Computed values

| crystal | space group | theory | single-crystal elastic constant C33 [GPa] | single-crystal elastic constant C44 [GPa] | single-crystal elastic constant C66 [GPa] |
|---|---|---|---|---|---|
| NaOsO3 | No. 62 | B3LYP | 275 | 76.1 | 79.2 |